At the r2SCAN meta-GGA level, BeSiP2 [I-42d] (remark: signs depend on the cell's orientation) shows a piezoelectric strain coefficient (d14) of -1.9 pC/N and a piezoelectric strain coefficient (d36) of -1.6 pC/N.

According to r2SCAN meta-GGA, half-Heusler PdSnTi (remark: signs depend on the cell's orientation) has a piezoelectric strain coefficient (d14) of -4.3 pC/N.